Simulation summary

r2SCAN meta-GGA gives the neutral potassium self-interstitial (Kᵢ) in KCuSe in P6₃/mmc (supercell size: 24 atoms, reference: pure elements) an energy of formation of 2.9 eV.
HSE06 hybrid DFT gives the (100) facet of InAl₂NP₂ in I4̄m2 (7.5 Å thick) a theoretical energy gap of 1.3 eV.